Q: What does PBEsol on HSE06 geometries give for C incorporated on the Al sublattice adjacent to N incorporated on the O sublattice in alpha-Al2O3 (charge -1, spin 1/2, about C1 symmetry, nucleus: Al with 5 O at 1.87 to 1.99 Å and 1 N at 2.01 Å, 2.87 Å from the atom with the most spin) (remark: this charge is never the stable one; the isotropic part lacks core polarization)?
A: The a_iso(²⁷Al) is 44.0 MHz and the b(²⁷Al) = (A∥ − A_iso)/2 is 3.22 MHz.

Task: estimate the DD-PBE0 on HSE06 geometries result for an Al-on-N antisite defect in w-AlN (charge +1, spin 3/2, about C3v symmetry, nucleus: Al with 4 N at 1.88 to 2.12 Å and 4 Al at 2.39 to 2.61 Å, 2.39 Å from the atom with the most spin) (remark: the isotropic part lacks core polarization).
Answer: a_iso(²⁷Al) 6.77 MHz and b(²⁷Al) = (A∥ − A_iso)/2 5.95 MHz